| Crystal | Space group | Case | Method | Remark | Result |
|---|---|---|---|---|---|
| CF₂CCHCCF* → CCCHCCF₂* + F* on the Al-terminated θ-CuAl₂(001) surface | - | - | harmonic transition-state theory on RPBE//rev-vdW-DF2 | the saddle has no imaginary mode on a rigid slab; the saddle is mainly another motion than the bond's breaking | decadic logarithm of the forward rate coefficient in s⁻¹ at 200 °C 10.1; decadic logarithm of the forward rate coefficient in s⁻¹ at 300 °C 10.5; decadic logarithm of the forward rate coefficient in s⁻¹ at 400 °C 10.7; log10 of the reverse rate constant in s⁻¹ at 300 °C, per site at unit coverages -5.3; log10 of the reaction probability per incident gas molecule at 300 °C 0.0 |
| YAG (Y3Al5O12) | Ia-3d | As on O's site | r2SCAN with HSE06 band edges | an unsure finite-size correction; the host's gap may be too narrow; this method missed its lab check | transition level ε(3+/+) measured from the VBM 2.97 eV; transition level ε(3+/+) measured down from the CBM 3.28 eV |